Simulation summary

With SCAN, we obtain for GaTlAs₂ (P4/mmm, no. 123) (remark: doubtful: it relaxed to a cell whose proportions differ from the given one's by over 8%) an electronic density of states near the Fermi level (within about 0.2 eV) of 0.374 states/eV per atom and a Fermi velocity averaged over the Fermi surface of 8.748 10⁵ m/s.

With vdW-DF-cx, we obtain for Nb₄Ta (Fmmm, no. 69) (cell parameters taken from TaMo₄) an electronic density of states near the Fermi level (within about 0.2 eV) of 1.345 states/eV per atom.